DFT results

compound	symmetry	case	functional	remark	result
Si2CO6	C2	-	GGA-PBEsol	-	lattice parameter a 7.570 Å; b-axis lattice constant 4.842 Å; c-axis lattice parameter 5.092 Å; D_calc 2.922 g/cm³; mean nearest-neighbour distance 1.488 Å; interaxial angle β in the conventional cell 91.17 °
ZnSiSe	P3m1	on the lattice of ZnGeSe	OFR2	-	theoretical Eg 0.00 eV
Ba4AsTe2I	I4/mmm	-	PET-MAD-S 1.6 (machine-learned potential)	-	ΔEf -1.97 eV per atom
HgPdCs2Br6	I4/mmm	-1% uniaxial strain along [100]	GW (G₀W₀@PBEsol)	-	theoretical direct gap Eg,dir 2.231 eV
YCa3NP2	Immm	+1.5% uniaxial strain along [001]	GGA-PBEsol	-	me* 0.24 m0
Cu3Au-type InSc3	-	-	r²SCAN	-	DOS within ~0.2 eV of EF 1.851 states/eV per atom; Fermi velocity averaged over the Fermi surface 1.885 10⁵ m/s; Hill-averaged shear modulus GH 33.24 GPa; isotropic Young's modulus in the Voigt–Reuss–Hill (VRH) scheme 85.02 GPa; C11 94.05 GPa; C12 49.11 GPa
CrS2 (chromium disulfide)	Fmm2	-	r2SCAN-L	-	median ħω of optical transitions 2.723 eV
C8H8OS2	P-1	-	r2SCAN+D3(BJ)	doubtful: the cell may not be fully relaxed	me* 4.38 m0